Computed values

Formula	Case	Functional	Remark	Result
amorphous Al3O3N	one Kr atom, at one cell's bottleneck, centred 1.16 Å from the nearest atom of the undisturbed glass, closest contact Kr to Al 2.45 Å	PBE0-D3(BJ) on r2SCAN+rVV10 geometries	not checked against measurements; a learned potential made the glass; bonds of the glass change; the gas only turns or shifts at the saddle; a lower path may be missing	ETS − E_gas for permeation (TS: highest point of the easiest path through the glass, gas: free-gas reference state) 6.29 eV; diffusion energy barrier ΔE_diff (top of the easiest pathway through the glass, with the lowest-energy site as zero) 4.39 eV
phosphosilicate glass (PSG) with P:Si = 1:8 (Si32P4O74 model)	one Kr atom, at one cell's bottleneck, in a ring of 9 Si, 1 P and 10 O atoms, centred 1.37 Å from the nearest atom of the undisturbed glass, closest contact Kr to O 2.73 Å	PBE0-D3(BJ) on r2SCAN+rVV10 geometries	not checked against measurements; the glass is a bond-switching model	ETS − E_gas for permeation (TS: highest point of the easiest path through the glass, gas: free-gas reference state) 1.58 eV; diffusion energy barrier ΔE_diff (top of the easiest pathway through the glass, with the lowest-energy site as zero) 1.88 eV
non-crystalline TiSi2O6	one H2O molecule, at one cell's bottleneck, in a ring of 4 Ti, 5 Si and 9 O atoms, centred 1.92 Å from the nearest atom of the undisturbed glass, closest contact H to O 2.21 Å	PBE0-D3(BJ) on r2SCAN+rVV10 geometries	not checked against measurements; a learned potential made the glass; a lower path may be missing	ETS − E_gas for permeation (TS: highest point of the easiest path through the glass, gas: free-gas reference state) 0.08 eV; diffusion energy barrier ΔE_diff (top of the easiest pathway through the glass, with the lowest-energy site as zero) 1.40 eV
silicon-rich amorphous SiN:H network in which H makes up 13% of the atoms (Si52N56H16 cell)	one H2 molecule, at one cell's bottleneck, in a ring of 7 Si and 5 N atoms, centred 1.3 Å from the nearest atom of the undisturbed glass, closest contact H to H 1.54 Å	r2SCAN+rVV10	not checked against measurements; the glass is a bond-switching model	ETS − E_gas for permeation (TS: highest point of the easiest path through the glass, gas: free-gas reference state) 2.58 eV; diffusion energy barrier ΔE_diff (top of the easiest pathway through the glass, with the lowest-energy site as zero) 2.73 eV; ZPE correction to the permeation barrier 0.19 eV
amorphous As2Se3	one CO molecule, at one cell's bottleneck, centred 1.31 Å from the nearest atom of the undisturbed glass, closest contact O to As 2.96 Å	rev-vdW-DF2 on r2SCAN+rVV10 geometries	not checked against measurements; a learned potential made the glass; a lower path may be missing	ETS − E_gas for permeation (TS: highest point of the easiest path through the glass, gas: free-gas reference state) 0.69 eV; diffusion energy barrier ΔE_diff (top of the easiest pathway through the glass, with the lowest-energy site as zero) 0.79 eV
methylated silica glass (SiCOH) with equal numbers of methyl groups and Si atoms (simulation cell Si22C22O33H66)	one Kr atom, at one supercell's bottleneck, with a closest Kr–H contact of 2.71 Å and its centre 1.63 Å from the nearest atom of the empty host	r2SCAN on r2SCAN+rVV10 geometries	not checked against measurements; the glass is a bond-switching model	ETS − E_gas for permeation (TS: highest point of the easiest path through the glass, gas: free-gas reference state) 0.40 eV; diffusion energy barrier ΔE_diff (top of the easiest pathway through the glass, with the lowest-energy site as zero) 0.40 eV
non-crystalline GeS2	one CO molecule, at one cell's bottleneck, in a ring of 8 Ge and 8 S atoms, centred 2.48 Å from the nearest atom of the undisturbed glass, closest contact O to S 2.95 Å	r2SCAN on r2SCAN+rVV10 geometries	not checked against measurements; a learned potential made the glass	ETS − E_gas for permeation (TS: highest point of the easiest path through the glass, gas: free-gas reference state) 0.70 eV; diffusion energy barrier ΔE_diff (top of the easiest pathway through the glass, with the lowest-energy site as zero) 0.74 eV
non-crystalline LaAlO3	one H2 molecule, at one cell's bottleneck, in a ring of 2 Al, 4 La and 6 O atoms, centred 1.61 Å from the nearest atom of the undisturbed glass, closest contact H to O 1.61 Å	r2SCAN+rVV10	not checked against measurements; a learned potential made the glass; bonds of the glass change; for the intact gas, which may also react with the glass	ETS − E_gas for permeation (TS: highest point of the easiest path through the glass, gas: free-gas reference state) 1.45 eV; diffusion energy barrier ΔE_diff (top of the easiest pathway through the glass, with the lowest-energy site as zero) 1.46 eV; ZPE correction to the permeation barrier 0.19 eV